{"compound": "ReNbS2Te2", "space_group": "#44", "system": "neutral S vacancy defect (next to 2 Nb and 1 Re), supercell size: 36 atoms", "method": "DFT (r2SCAN)", "density of states within about 0.4 eV of the Fermi energy [states/eV per atom]": 0.488}
{"compound": "Sc2Ge", "space_group": "P4/nmm", "system": "Bi substituting for Ge, 1 in 8", "method": "DFT (r2SCAN)", "density of states within about 0.4 eV of the Fermi energy [states/eV per atom]": 0.692}
{"compound": "Al3Hf12Mg", "space_group": "#123", "system": "neutral Mg on the Al site (site 1 of 2), supercell size: 32 atoms", "method": "r²SCAN+D3(BJ)", "density of states within about 0.4 eV of the Fermi energy [states/eV per atom]": 0.736}
{"compound": "PtIr3Zr2Si4", "space_group": "#115", "method": "DFT-PBEsol", "density of states within about 0.4 eV of the Fermi energy [states/eV per atom]": 0.388}
{"compound": "HgSn5Se6", "space_group": "#12", "system": "Pb substitutional on Sn (site 1 of 3), substitution level 1/15", "method": "DFT (r2SCAN)", "density of states within about 0.4 eV of the Fermi energy [states/eV per atom]": 0.243}
{"compound": "Pd2Pt13Al", "space_group": "#123", "system": "long dopant–dopant distance", "method": "hybrid DFT (HSE06)", "density of states within about 0.4 eV of the Fermi energy [states/eV per atom]": 0.943}
{"compound": "CeCo2P2", "space_group": "I4/mmm", "system": "neutral Ce vacancy, 25-atom cell", "method": "PBEsol+SOC", "density of states within about 0.4 eV of the Fermi energy [states/eV per atom]": 1.320, "net spin magnetization integrated over the cell [μ_B]": 6.951, "maximum spin magnetic moment on a single atom [μ_B]": 0.638, "max. abs. orbital moment on a single atom [μ_B]": 0.053}
{"compound": "MoNbCr2N4", "space_group": "#156", "system": "neutral native N interstitial, supercell size: 32 atoms", "method": "DFT (r2SCAN)", "remark": "doubtful: the cells may be in different spin or electronic states, so their differences needn't come from the stated change", "density of states within about 0.4 eV of the Fermi energy [states/eV per atom]": 0.380, "net spin magnetization integrated over the cell [μ_B]": 8.571}